Calculated properties

With DFT-r2SCAN, we obtain for a Te–B defect pair (Te_Si–B_Si) in Si (charge +1, C3v symmetry, atom: the defect's B, with 3 Si and 1 Te as neighbours) a largest wavenumber from the one-atom partial Hessian (rest of the lattice frozen) of 587 cm^-1, an Einstein-oscillator wavenumber ν̃_E for one atom vibrating along its second-stiffest axis in an otherwise rigid lattice of 582 cm^-1 and a lowest principal Einstein frequency of the atom with the rest of the lattice held fixed of 394 cm^-1. With DFT-r2SCAN, we obtain for a N–N defect pair (N_i–N_i) in monoclinic HfO2 (charge +4, Ci symmetry, atom: one of the defect's two N, with 2 O, 1 N and 4 Hf as neighbours) a largest wavenumber from the one-atom partial Hessian (rest of the lattice frozen) of 858 cm^-1, an Einstein-oscillator wavenumber ν̃_E for one atom vibrating along its second-stiffest axis in an otherwise rigid lattice of 750 cm^-1 and a lowest principal Einstein frequency of the atom with the rest of the lattice held fixed of 684 cm^-1. Calculations on an O–O defect pair (O_i–O_i) in 4H-SiC [#186] (4H polytype, charge 0, Cs symmetry, atom: the defect's O with the longer distance to its nearest C, with 1 C and 2 Si as neighbours) with DFT-r2SCAN yield a largest wavenumber from the one-atom partial Hessian (rest of the lattice frozen) of 932 cm^-1, an Einstein-oscillator wavenumber ν̃_E for one atom vibrating along its second-stiffest axis in an otherwise rigid lattice of 581 cm^-1 and a lowest principal Einstein frequency of the atom with the rest of the lattice held fixed of 294 cm^-1. Calculations on a C–C defect pair (C_Si–C_N) in beta-Si3N4 (charge +1, C1 symmetry, atom: the defect's C nearest to N, with 3 N and 1 C as neighbours) with DFT-r2SCAN (remark: the structure may be metastable in r2SCAN) yield a largest wavenumber from the one-atom partial Hessian (rest of the lattice frozen) of 850 cm^-1, an Einstein-oscillator wavenumber ν̃_E for one atom vibrating along its second-stiffest axis in an otherwise rigid lattice of 762 cm^-1 and a lowest principal Einstein frequency of the atom with the rest of the lattice held fixed of 718 cm^-1. With DFT-r2SCAN, we obtain for C on Si's site in alpha-quartz SiO2 [P3221] (charge +1, C1 symmetry, atom: the defect's C, with 3 O as neighbours) a largest wavenumber from the one-atom partial Hessian (rest of the lattice frozen) of 1315 cm^-1, an Einstein-oscillator wavenumber ν̃_E for one atom vibrating along its second-stiffest axis in an otherwise rigid lattice of 1275 cm^-1 and a lowest principal Einstein frequency of the atom with the rest of the lattice held fixed of 648 cm^-1.